crystal, symmetry, system, experimental value, method, remark, result
AlBN2, -, "(11-20) slab, thickness ≈ 7 Å, indices referred to the ordered cell, Ga substituted for the outermost Al", -, optB88-vdW, -, E_vac − E_CBM 3.46 eV
zinc-blende GaAs, F-43m, "(110) surface, 18.3 Å film", "electron affinity 4.07 eV (single crystal, (110) face, photoelectric threshold minus gap)", HSE06@PBE, -, E_vac − E_CBM 4.05 eV
(100) GeSnW surface, "C2/m, monoclinic", 8.6-Å-thick slab, -, DFT (PBEsol), -, N(E) within ~0.2 eV of EF 0.619 states/eV per atom
TaW2MoN4, P3m1, "neutral N vacancy (next to 3 Mo and 1 W), 32-atom cell, from the pure elements", -, PET-OMat-S (machine-learned potential), -, formation energy E_f 1.41 eV
(11-20) HgS5Zn4 surface, "R3m, rhombohedral", 5.8-Å-thick slab, -, PBEsol+D3(BJ), -, E_vac − E_CBM 3.67 eV
GePd2Pt2Si3, "Pm, monoclinic", -, -, DFT (r2SCAN), -, enthalpy of formation -0.57 eV/atom
carbon (C), "Fd-3m, cubic", "(111)-oriented surface, 10.3 Å slab, dangling bonds saturated with H", -, DFT (PBEsol), -, valence band maximum below the vacuum level 3.58 eV
In4SbP3, P-43m, "Si substituting for Sb, 1 in 4", -, DFT (r2SCAN), doubtful, substitutional energy 1.19 eV
Ni7Si4, P-6m2, -, -, DFT (PBE), -, N(E) within ~0.4 eV of EF 0.497 states/eV per atom
Ga2SSe, "P-6m2, hexagonal", -, -, PBE+D3(BJ), -, isotropic shear modulus μ (Hill approximation) 20.09 GPa; Young's modulus E in the Hill approximation 49.98 GPa; c11 101.1 GPa; c12 26.59 GPa; c13 11.04 GPa; c33 35.58 GPa
N2ScTi, "Pmmn, orthorhombic", -, -, DFT (PBEsol), -, N(E) within ~0.2 eV of EF 0.305 states/eV per atom
(010) NbW surface, "Cmme, orthorhombic", 4.6-Å-thick slab, -, DFT (PBEsol), -, workfunction 4.61 eV
Ge2Ir3NiSi2, "Fmm2, orthorhombic", -, -, SevenNet-0 (machine-learned potential), doubtful: the cell and its end members may not have kept one structure, mixing energy relative to Ni2GeSi and Ir2GeSi in the Pmm2 structure -34.67 meV/atom
Al2C3Zr5, "R-3m, rhombohedral", -, -, PET-OMAD-S (machine-learned potential), -, bulk modulus K 124 GPa
Hf5N5S2, "C2/m, monoclinic", -, -, DFT (PBE), -, enthalpy of formation -1.60 eV/atom
Ti3Co2NiSi3, Amm2, "(110) surface, 7.0 Å film", -, DFT (PBE), -, calculated bandgap energy 0.00 eV
C4GeSi4Sn, "Cm, monoclinic", "neutral Si vacancy (VSi) (site 3 of 4), 30 atoms per supercell", -, DFT (PBEsol), -, N(E) within ~0.4 eV of EF 0.110 states/eV per atom
kotulskite (PdTe), P63/mmc, "(11-20) surface, 8.4 Å film", -, DFT (PBE), -, N(E) within ~0.2 eV of EF 0.533 states/eV per atom
MoSSe3W, "P3m1, trigonal", "neutral Se-on-W antisite defect (SeW), 24 atoms per supercell, pure elements as reference", -, rev-vdW-DF2, -, formation energy E_f 5.23 eV
Ga2InN6Sc3, "Cm, monoclinic", -, -, BLYP, -, electron effective mass m* 0.46 m_0
B4Co3Mn, "Pm, monoclinic", -, -, DFT (PBEsol), -, theoretical density 7.453 g/cm^3; average nearest-neighbor distance ⟨dNN⟩ 1.952 Å; cell parameter a 3.915 Å; lattice parameter b 3.020 Å; lattice parameter c 5.182 Å; β (conventional cell) 90.40 degrees
(001) alpha-cristobalite germanium(IV) oxide surface, -, 11.0-Å-thick slab, -, HSE06@PBE, -, E_vac − E_CBM 5.84 eV
A15 Nb3Pt, "Pm-3n, cubic", -, -, DFT (PBE), -, longitudinal sound velocity vl (polycrystalline) 5.311 km s⁻¹; vt (polycrystal) 2.732 km s⁻¹; Debye temperature from elastic constants 351.4 K
ZrBr3, P63/mcm, "neutral B interstitial, 24-atom cell, Zr-rich", -, MACE-MPA-0 (machine-learned potential), doubtful: it includes the strain energy of another functional's geometry, formation energy E_f 3.37 eV